Computed values

With PBEsol, harmonic, we obtain for La2Rh3Zn (R-3m) a lowest optical phonon at Γ (negative if imaginary) by PBEsol of 77 cm⁻¹, a highest phonon at Γ without the LO shift by PBEsol of 269 cm⁻¹, a lowest phonon among the waves that double the cell (negative if imaginary) by PBEsol of 43 cm⁻¹, a most imaginary phonon (negative, or 0 if there is none) by PBEsol of 0 cm⁻¹, a top of the phonon spectrum by PBEsol of 269 cm⁻¹ and a mean phonon frequency by PBEsol of 123 cm⁻¹.

With PBEsol, harmonic, we obtain for ScPd₂Ge₂ (#139) (element: Ge) a lowest optical phonon at Γ (negative if imaginary) by PBEsol of 89 cm⁻¹, a highest phonon at Γ without the LO shift by PBEsol of 304 cm⁻¹, a lowest phonon among the waves that double the cell (negative if imaginary) by PBEsol of 29 cm⁻¹, a most imaginary phonon (negative, or 0 if there is none) by PBEsol of 0 cm⁻¹, a top of the phonon spectrum by PBEsol of 311 cm⁻¹ and a mean phonon frequency by PBEsol of 151 cm⁻¹.